[r²SCAN ΔSCF on HSE06 geometries] SiO2/4H-SiC(11-20) stack, O atom (bonded to 1 C at 1.20 Å; bonded to the added C; 1.8 Å into the amorphous SiO2 from the interface) at interstitial C (charge 0; 0.8 Å into the amorphous SiO2 from the interface) in a stack (remark: atoms' shifts narrowly missed their lab check; one small model of the interface; atoms move off their sites): O 1s CLS vs. mean BE inside defect-free a-SiO2 = -1.69 eV